| crystal | case | theory | remark | magnitude of the electrostatic potential step across a lone GaSe-type Ga2SeTe layer on this lattice [V] | change in the electrostatic potential step (vacuum above minus below) [mV] | switchable 2D polarization (half the magnitude of the change in the vertical dipole per area) [pC/m] | interlayer binding energy (in AbbA BaaB stacking) [meV/Å²] | sliding barrier (out of AbbA BaaB stacking) [meV per unit cell] | sliding barrier per area (out of AbbA BaaB stacking) [meV/Å²] |
|---|---|---|---|---|---|---|---|---|---|
| bilayer of GaSe-type Ga2SeTe (Se-Ga-Ga-Te from the bottom) sliding from AbbA BaaB to AbbA CbbC stacking | stacking notation starts at the bottom, capitals mark anions | r2SCAN+rVV10 | not checked against measurements | 0.357 | -16.9 | 0.075 | 14.82 | 16.04 | 1.209 |